## MgAl (P-6m2)
GGA-PBE results
VRH shear modulus G: 21.57 GPa
isotropic Young's modulus in the Voigt–Reuss–Hill (VRH) scheme: 56.85 GPa
E − E(CuPt-type): 15.64 meV per atom
VRH Poisson's ratio: 0.318
longitudinal sound speed in the polycrystalline material: 6.067 km/s
aggregate shear-wave velocity VS: 3.136 km/s

## Cd4Zn2SSe5 (P3m1)
MACE-MPA-0 (machine-learned potential) results
VRH shear modulus G: 16.42 GPa
isotropic Young's modulus in the Voigt–Reuss–Hill (VRH) scheme: 44.03 GPa
elastic constant C11: 67.19 GPa
elastic constant C12: 36.95 GPa
elastic constant C13: 29.75 GPa
elastic constant C33: 88.54 GPa

## Ge2CO6 (C2, monoclinic)
MACE-MPA-0+D3(BJ) (machine-learned potential) results
VRH shear modulus G: 40.64 GPa
isotropic Young's modulus in the Voigt–Reuss–Hill (VRH) scheme: 104.5 GPa
VRH Poisson's ratio: 0.285
longitudinal sound speed in the polycrystalline material: 5.752 km/s
aggregate shear-wave velocity VS: 3.153 km/s
θD from elastic constants: 464.6 K

## Sn3Ge3Si2 (P3m1)
PET-OMAD-S (machine-learned potential) results
VRH shear modulus G: 27.34 GPa
isotropic Young's modulus in the Voigt–Reuss–Hill (VRH) scheme: 70.58 GPa
elastic constant C11: 95.03 GPa
elastic constant C12: 39.80 GPa
elastic constant C13: 31.57 GPa
elastic constant C33: 110.5 GPa

## BaCaZr2O6 (Pmm2, orthorhombic)
GGA-PBE results
VRH shear modulus G: 60.20 GPa
isotropic Young's modulus in the Voigt–Reuss–Hill (VRH) scheme: 155.8 GPa
VRH Poisson's ratio: 0.294
longitudinal sound speed in the polycrystalline material: 6.363 km/s
aggregate shear-wave velocity VS: 3.435 km/s

## LiScF4 (R-3m, rhombohedral)
SevenNet-0 (machine-learned potential) results
VRH shear modulus G: 25.25 GPa
isotropic Young's modulus in the Voigt–Reuss–Hill (VRH) scheme: 66.26 GPa
elastic constant C11: 131.2 GPa
elastic constant C12: 50.80 GPa
elastic constant C13: 30.72 GPa
elastic constant C33: 72.65 GPa

## TaMoCo6 (P4/mmm, tetragonal)
SevenNet-0 (machine-learned potential) results
VRH shear modulus G: 66.42 GPa
isotropic Young's modulus in the Voigt–Reuss–Hill (VRH) scheme: 182.5 GPa
elastic constant C11: 310.6 GPa
elastic constant C12: 222.1 GPa
elastic constant C13: 206.7 GPa
elastic constant C33: 285.8 GPa

## CaGa2 (Fd-3m, cubic)
PET-OMat-S (machine-learned potential) results
VRH shear modulus G: 36.88 GPa
isotropic Young's modulus in the Voigt–Reuss–Hill (VRH) scheme: 85.52 GPa
elastic constant C11: 89.67 GPa
elastic constant C12: 17.96 GPa
elastic constant C44: 37.57 GPa
VRH Poisson's ratio: 0.160

## In2Ga3ScN6 (P3m1)
PET-OMAD-S (machine-learned potential) results
VRH shear modulus G: 65.44 GPa
isotropic Young's modulus in the Voigt–Reuss–Hill (VRH) scheme: 171.7 GPa
elastic constant C11: 245.3 GPa
elastic constant C12: 109.9 GPa
elastic constant C13: 96.21 GPa
elastic constant C33: 276.2 GPa

## Pb4CI4 (I4/mmm, tetragonal)
PET-MAD-S 1.6 (machine-learned potential) results
VRH shear modulus G: 9.05 GPa
isotropic Young's modulus in the Voigt–Reuss–Hill (VRH) scheme: 24.94 GPa
elastic constant C11: 47.68 GPa
elastic constant C12: 22.94 GPa
elastic constant C13: 29.20 GPa
elastic constant C33: 46.95 GPa

## SiC (P-6m2, hexagonal)
LDA results
VRH shear modulus G: 170.1 GPa
isotropic Young's modulus in the Voigt–Reuss–Hill (VRH) scheme: 400.6 GPa
elastic constant C11: 499.7 GPa
elastic constant C12: 88.97 GPa
elastic constant C13: 31.71 GPa
expt.: SiC (phase not stated): shear modulus = 169 GPa (296 K, listed among synthetic fibers); SiC (α, P63mc): Young's modulus = 414 GPa (ceramic)

## Fe4CoPd2Ni (R3m, rhombohedral)
EAM (force field) results
VRH shear modulus G: 51.95 GPa
isotropic Young's modulus in the Voigt–Reuss–Hill (VRH) scheme: 141.4 GPa
elastic constant C11: 275.4 GPa
elastic constant C12: 127.9 GPa
elastic constant C13: 102.7 GPa
elastic constant C33: 309.6 GPa